First-principles data

crystal	system	functional	remark	result
AbC/CbA-stacked ZrSSe over ZrSe2 (Se, Zr and S planes from the bottom up)	sites lettered from the bottom, anions in capitals, strained to a common lattice	HSE06-D3(BJ) on r2SCAN+rVV10 geometries	not checked against measurements; sensitive to the layer spacing, which this method didn't relax	energy relative to AbC AcB stacking 117.21 meV per unit cell
bilayer of PtSSe (Se-Pt-S from the bottom) on PtSSe (S-Pt-Se from the bottom) in AbC CbA stacking	sites lettered from the bottom, anions in capitals	r2SCAN+rVV10	not checked against measurements	energy relative to AbC AcB stacking 90.53 meV per unit cell; interlayer spacing between the facing atomic planes 3.883 Å
an antiparallel bilayer of CdI2-type ZnBr2 on ZrSe2 in AbC BaC stacking	sites lettered from the bottom, anions in capitals, strained to a common lattice	rev-vdW-DF2	not checked against measurements; sensitive to the choice of valence shells	energy relative to AbC AcB stacking 11.12 meV per unit cell; interlayer spacing between the facing atomic planes 3.209 Å
an antiparallel bilayer of CdI2 in AbC CbA stacking	sites lettered from the bottom, anions in capitals	HSE06-D3(BJ) on r2SCAN+rVV10 geometries	not checked against measurements; sensitive to the layer spacing, which this method didn't relax	energy relative to AbC AcB stacking 110.03 meV per unit cell